DFT results

With r²SCAN on HSE06 geometries, we obtain for Hf replacing Ge next to Hf replacing Ge in quartz-type germanium(IV) oxide (charge +1, spin 1/2, about C1 symmetry, nucleus: O with 1 Ge at 1.74 Å and 1 Hf at 1.94 Å, 2.54 Å from the atom with the most spin) (remark: a lower, rearranged state exists; in a test radical the isotropic part was over 25% off the all-electron value) an isotropic ¹⁷O hyperfine coupling a of -26.9 MHz and an axial ¹⁷O hyperfine coupling b (A∥ = a + 2b) of -21.4 MHz.
Calculations on the O vacancy next to F replacing O in θ-aluminum(III) oxide (space group C2/m, No. 12) (charge 0, spin 1/2, on the O site with 3 Al at a mean 1.83 Å and the O site with 3 Al at a mean 1.79 Å, about C1 symmetry, nucleus: O with 3 Al at 1.78 to 1.84 Å, 3.39 Å from the atom with the most spin) with HSE yield an isotropic ¹⁷O hyperfine coupling a of -45.2 MHz, an axial ¹⁷O hyperfine coupling b (A∥ = a + 2b) of -3.94 MHz, a quadrupole coupling eQVzz/h of ¹⁷O of 2.69 MHz, a field-gradient asymmetry η of 0.17, a net spin on the atom (in its Voronoi cell) of 0.032 electrons and a net s spin on the atom (in its PAW sphere) of 0.005 electrons.
Calculations on Si replacing Hf next to Al replacing Hf in ferroelectric orthorhombic hafnium(IV) oxide (charge 0, spin 1/2, about C1 symmetry, nucleus: O with 1 Si at 1.67 Å and 2 Hf at 2.22 to 2.33 Å, 2.67 Å from the atom with the most spin) with HSE (remark: a lower, rearranged state exists; the electron may be partly the host's own) yield an isotropic ¹⁷O hyperfine coupling a of -2.33 MHz, an axial ¹⁷O hyperfine coupling b (A∥ = a + 2b) of -3.40 MHz, a net spin on the atom (in its Voronoi cell) of 0.016 electrons and a net p spin on the atom (in its PAW sphere) of 0.015 electrons.
Calculations on Zr replacing Y next to Ca replacing Y in C-type yttrium sesquioxide (charge +1, spin 1/2, on the Y site with 6 O at a mean 2.28 Å and the Y site with 6 O at a mean 2.28 Å, about C1 symmetry, nucleus: O with 3 Y at 2.30 to 2.54 Å and 1 Ca at 2.50 Å, with the most spin) with HSE yield an isotropic ¹⁷O hyperfine coupling a of -36.1 MHz, an axial ¹⁷O hyperfine coupling b (A∥ = a + 2b) of -116 MHz, a quadrupole coupling eQVzz/h of ¹⁷O of -15.0 MHz, a field-gradient asymmetry η of 0.06, a net spin on the atom (in its Voronoi cell) of 0.798 electrons and a net s spin on the atom (in its PAW sphere) of 0.010 electrons.
Calculations on Sn on Si's site next to interstitial Cu in α-quartz SiO2 (space group P3221) (charge +2, spin 1/2, about C1 symmetry, nucleus: O with 2 Si at 1.62 to 1.65 Å, 2.58 Å from the atom with the most spin) with HSE yield an isotropic ¹⁷O hyperfine coupling a of -8.54 MHz, an axial ¹⁷O hyperfine coupling b (A∥ = a + 2b) of -2.31 MHz, a quadrupole coupling eQVzz/h of ¹⁷O of -4.89 MHz, a field-gradient asymmetry η of 0.73, a net spin on the atom (in its Voronoi cell) of 0.010 electrons and a net s spin on the atom (in its PAW sphere) of 0.001 electrons.
Calculations on Ta on Hf's site next to interstitial O in HfZrO4 (space group Pc) (polar orthorhombic phase, Hf and Zr in alternate (001) planes, charge -2, spin 1/2, about C1 symmetry, nucleus: O with 1 Ta at 2.12 Å, 2 Zr at 2.17 to 2.21 Å and 1 Hf at 2.27 Å, 2.12 Å from the atom with the most spin) with HSE yield an isotropic ¹⁷O hyperfine coupling a of 0.53 MHz, an axial ¹⁷O hyperfine coupling b (A∥ = a + 2b) of -3.42 MHz, a quadrupole coupling eQVzz/h of ¹⁷O of 1.46 MHz, a field-gradient asymmetry η of 0.66, a net spin on the atom (in its Voronoi cell) of 0.033 electrons and a net p spin on the atom (in its PAW sphere) of 0.006 electrons.
Calculations on Pt replacing Zr in monoclinic zirconium(IV) oxide (space group P21/c, No. 14) (charge -3, spin 1/2, about C1 symmetry, nucleus: O with 2 Zr at 1.98 to 2.09 Å and 1 Pt at 2.02 Å, 2.02 Å from the atom with the most spin) with PBEsol on HSE06 geometries (remark: this charge is never the stable one) yield an isotropic ¹⁷O hyperfine coupling a of -21.2 MHz, an axial ¹⁷O hyperfine coupling b (A∥ = a + 2b) of -3.18 MHz, a quadrupole coupling eQVzz/h of ¹⁷O of -3.85 MHz and a net spin on the atom (in its Voronoi cell) of 0.023 electrons.
With HSE, we obtain for the Si vacancy next to Ti replacing Hf in hafnon (hafnium(IV) silicate) (charge -1, spin 1/2, about C2v symmetry, nucleus: O with 1 O at 1.31 Å and 2 Hf at 2.14 to 2.81 Å, with the most spin, mean of 2 alike) an isotropic ¹⁷O hyperfine coupling a of -43.5 MHz, an axial ¹⁷O hyperfine coupling b (A∥ = a + 2b) of -86.8 MHz, a net spin on the atom (in its Voronoi cell) of 0.496 electrons, a net s spin on the atom (in its PAW sphere) of 0.008 electrons and a net p spin on the atom (in its PAW sphere) of 0.409 electrons.
Calculations on In replacing Ga next to Be replacing Ga in β-gallium sesquioxide (charge 0, spin 1/2, on the Ga site with 4 O at a mean 1.84 Å and the Ga site with 6 O at a mean 2.00 Å, about C1 symmetry, nucleus: O with 1 Be at 1.61 Å and 2 Ga at 1.83 to 1.94 Å, 2.55 Å from the atom with the most spin) with PBEsol on HSE06 geometries yield an isotropic ¹⁷O hyperfine coupling a of -7.71 MHz, an axial ¹⁷O hyperfine coupling b (A∥ = a + 2b) of -20.8 MHz, a quadrupole coupling eQVzz/h of ¹⁷O of 3.75 MHz and a net spin on the atom (in its Voronoi cell) of 0.133 electrons.
Calculations on Re on Ti's site in tetragonal SrTiO3 (space group I4/mcm) (charge +2, spin 1/2, about C1 symmetry, nucleus: O with 1 Re at 1.95 Å, 1 Ti at 2.02 Å and 2 Sr at 2.72 to 2.74 Å, 1.95 Å from the atom with the most spin) with DD-PBE0 on HSE06 geometries (remark: some of the distortion may be the host's own) yield an isotropic ¹⁷O hyperfine coupling a of -1.88 MHz, an axial ¹⁷O hyperfine coupling b (A∥ = a + 2b) of -10.5 MHz, a quadrupole coupling eQVzz/h of ¹⁷O of -2.87 MHz and a net spin on the atom (in its Voronoi cell) of 0.070 electrons.
Calculations on Mo replacing Ti in rutile (titanium(IV) oxide) (charge 0, spin 1, about C2h symmetry, nucleus: O with 2 Ti at 1.96 to 2.00 Å and 1 Mo at 1.97 Å, 1.97 Å from the atom with the most spin, mean of 2 alike) with DD-PBE0 on HSE06 geometries yield an isotropic ¹⁷O hyperfine coupling a of 2.14 MHz, an axial ¹⁷O hyperfine coupling b (A∥ = a + 2b) of -3.44 MHz, a quadrupole coupling eQVzz/h of ¹⁷O of -1.19 MHz and a net spin on the atom (in its Voronoi cell) of 0.033 electrons.
Calculations on Zn replacing Sn next to Al replacing Sn in rutile tin(IV) oxide (charge -2, spin 1/2, about Cs symmetry, nucleus: O with 1 Al at 1.96 Å and 2 Sn at 2.05 to 2.06 Å, 2.69 Å from the atom with the most spin, mean of 2 alike) with DD-PBE0 on HSE06 geometries yield an isotropic ¹⁷O hyperfine coupling a of -3.34 MHz, an axial ¹⁷O hyperfine coupling b (A∥ = a + 2b) of -4.03 MHz, a quadrupole coupling eQVzz/h of ¹⁷O of 5.78 MHz and a net spin on the atom (in its Voronoi cell) of 0.020 electrons.
Calculations on F on O's site next to Sc on Mg's site in MgO (space group Fm-3m) (charge 0, spin 1, about Cs symmetry, nucleus: O with 6 Mg at 2.10 to 2.13 Å, 4.56 Å from the atom with the most spin, mean of 2 alike) with r²SCAN on HSE06 geometries (remark: the ground state is unsure; in a test radical the isotropic part was over 25% off the all-electron value) yield an isotropic ¹⁷O hyperfine coupling a of -11.6 MHz and an axial ¹⁷O hyperfine coupling b (A∥ = a + 2b) of -0.59 MHz.
With r²SCAN on HSE06 geometries, we obtain for Cr replacing Zn in wurtzite zinc monoxide (space group P63mc, No. 186) (charge +1, spin 3/2, about Cs symmetry, nucleus: O with 1 Cr at 1.91 Å and 3 Zn at 1.99 to 2.04 Å, 1.91 Å from the atom with the most spin, mean of 2 alike) (remark: in a test radical the isotropic part was over 25% off the all-electron value) an isotropic ¹⁷O hyperfine coupling a of -11.9 MHz and an axial ¹⁷O hyperfine coupling b (A∥ = a + 2b) of -2.43 MHz.
Calculations on Hf on La's site next to a vacancy of O in hexagonal La2O3 (space group P-3m1) (charge -3, spin 1, on the O site with 4 La at a mean 2.39 Å, about Cs symmetry, nucleus: O with 4 La at 2.35 to 2.48 Å, 5.91 Å from the atom with the most spin) with HSE (remark: the ground state is unsure) yield an isotropic ¹⁷O hyperfine coupling a of -3.36 MHz, an axial ¹⁷O hyperfine coupling b (A∥ = a + 2b) of -0.30 MHz, a quadrupole coupling eQVzz/h of ¹⁷O of -0.67 MHz, a field-gradient asymmetry η of 0.18, a net spin on the atom (in its Voronoi cell) of 0.006 electrons and a net s spin on the atom (in its PAW sphere) of 0.001 electrons.
With r²SCAN on HSE06 geometries, we obtain for the Si vacancy next to the O vacancy in zircon-type ZrSiO4 (charge -3, spin 1/2, about Cs symmetry, nucleus: O with 1 Si at 1.62 Å and 2 Zr at 2.15 to 2.25 Å, 2.15 Å from the atom with the most spin) (remark: in a test radical the isotropic part was over 25% off the all-electron value) an isotropic ¹⁷O hyperfine coupling a of -34.9 MHz and an axial ¹⁷O hyperfine coupling b (A∥ = a + 2b) of -1.72 MHz.
Calculations on O replacing N next to a B-on-N antisite defect in hexagonal boron nitride (at the measured lattice, charge 0, spin 1/2, about C1 symmetry, nucleus: O with 3 B at 1.44 to 1.53 Å, part of the defect, 2.62 Å from the atom with the most spin) with HSE yield an isotropic ¹⁷O hyperfine coupling a of 0.55 MHz, an axial ¹⁷O hyperfine coupling b (A∥ = a + 2b) of -1.35 MHz, a quadrupole coupling eQVzz/h of ¹⁷O of 4.76 MHz, a field-gradient asymmetry η of 0.54, a net spin on the atom (in its Voronoi cell) of 0.011 electrons and a net p spin on the atom (in its PAW sphere) of 0.004 electrons.